Calculated properties

With PBEsol, we obtain for the band of the Si-O stretch of OH bonded to Si (mixed with the motion of the slab's own bonds; bend of OH bonded to Si; 5 modes per cell) at the reacting site before the step O-H* + HfCl4 → O-HfCl3* + HCl on amorphous SiO2 with 4.1 OH per nm² (1.5 nm² cell) (remark: one small patch, and a learned potential made the glass) a mean length of the bonds involved in the stretch of 1.628 Å.